DFT results

Fe₅Ni in Cmmm was studied in AM05, where its magnetic moment per atom equals 2.0 μB/atom.
TiCo in Pm3̄m was studied in r²SCAN, where its magnetic moment per atom equals 0.4 μB/atom.
Within GGA-PBE, alpha-manganese sulfide(001) (5.1 Å film) (remark: not the ground state) is found to have a magnetic moment per atom of 2.4 μB/atom.
Within LDA, MnZnS₂(112̄0) in P3m1 (7.7 Å film) (remark: not the ground state) is found to have a magnetic moment per atom of 1.2 μB/atom.